Simulation summary

Formula; Symmetry; System; Functional; Result
CdZrSc; I4mm; -; DFT (r2SCAN); "r2SCAN electron-phonon resistivity at 300 K in the lowest-resistivity direction 28.37 μΩ cm; r2SCAN electrical resistivity anisotropy ratio (max/min) 2.51; phonon-limited resistivity at 77 K from the Ziman formula (r2SCAN) 5.63 μΩ cm; temperature coefficient of the phonon-limited resistivity at 300 K in r2SCAN 0.36 % per K; electron transport lifetime τtr at 300 K (Drude model, r2SCAN) 15.5 fs; Drude plasma frequency calculated with r2SCAN 2.98 eV"
Al2ZnSc; P4/mmm; -; DFT-PBEsol; ΔHf -0.4 eV/atom
TmNiSn; Pnma; -; DFT (r2SCAN); ΔHf -0.7 eV/atom
Y2Th2SbAs3; R-3m; -; DFT (r2SCAN); "theoretical density 7.55 g/cm^3; energy above the lowest-energy combination of other phases 15 meV atom⁻¹; E_coh 5.51 eV/atom; DOS at EF 0.35 per eV per atom"
Y2TlO2; I4/mmm; -; DFT (r2SCAN); "energy width ΔE of the transparent range above the lowest plasmon resonance 0.14 eV; width of the hyperbolic energy window 1.85 eV; chroma in the L*a*b* color space 46; CIELAB lightness 70; a* (redness/greenness) 27; CIE 1976 colour parameter b* 37"
Rb4ThO4; C2/m; temperature: 300; Boltzmann equation in PET-OMat, on a structure that the potential relaxed and DFT didn't; "wave-like tunneling fraction of κL at 300 K from the Boltzmann transport equation with a machine learning potential 13 %; four-phonon scattering rate normalized to the total rate for heat-carrying phonons at 300 K (BTE with MLP force constants) 29 %; Λ at κ_cum/κL = 0.5 (MLP-based phonon BTE, 300 K) 8.6 nm"
ThSiS; I4/mmm; -; r²SCAN, from the optical spectrum; Drude plasma energy ħω_p 3.34 eV
GeSi9; I-4m2; -; hybrid DFT (HSE06); net magnetization 0.0 Bohr magnetons per atom